When In3Ta2O6 in P63/mcm is calculated with r2SCAN+rVV10, the net magnetic moment is 0.00 μB/atom.
When (NO)(CO2)(BF4) in Cm is calculated with r2SCAN+rVV10, the net magnetic moment is 0.00 μB/atom.
When Cs2WSe2S2 in Pnma is calculated with DFT-r2SCAN, the net magnetic moment is 0.00 μB/atom.
We ran DFT-r2SCAN on Ti4N3 in Pm-3m and found that its net magnetic moment is 0.18 μB/atom.
When CaIn5Pb2 in P4/mmm is calculated with DFT-r2SCAN, the net magnetic moment is 0.00 μB/atom.
When monoclinic Y2O3 in C2/m is calculated with DFT-r2SCAN, the net magnetic moment is 0.00 μB/atom.
We ran r2SCANh on FeMoO3 in R-3 and found that its net magnetic moment is 0.00 μB/atom.
When PbSnO3 in R-3 is calculated with r2SCAN+rVV10, the net magnetic moment is 0.00 μB/atom.
When MgTi2WN4 in P63/mmc is calculated with DFT-PBEsol, the net magnetic moment is 0.00 μB/atom.
We ran r2SCAN+rVV10 on Mg4CdSb10 in I41 and found that its net magnetic moment is 0.00 μB/atom.
When CdSb2 in P41212 is calculated with r2SCANh, the net magnetic moment is 0.00 μB/atom.
When SrCu2O4 in Fmmm is calculated with HSE06+D3, the net magnetic moment is 0.00 μB/atom.
When MnPt3O4 in Pm-3n is calculated with r2SCAN+U, the net magnetic moment is 0.00 μB/atom.
We ran r2SCAN+U on orthorhombic CaFeO3 and found that its net magnetic moment is 0.80 μB/atom.
We ran DFT-r2SCAN on VW3 in Pm-3n and found that its net magnetic moment is 0.00 μB/atom.
We ran DFT-r2SCAN on Ta3VB8 in P6/mmm (remark: the magnetic order is undecided) and found that its net magnetic moment is 0.00 μB/atom.